DFT results

compound & space group & case & functional & remark & calculated smallest valence-to-conduction band gap at the same k-point [eV] \\
\hline
SnTi$_3$S$_8$ & P$\bar{4}$ & - & GFN1-xTB (tight binding) & doubtful: it relaxed to a cell whose proportions differ from the given one's by over 8% & 1.085 \\
In3P2As & P3m1 & +2% biaxial strain in the (0001) plane, other dimensions held & PBE0 & - & 1.660 \\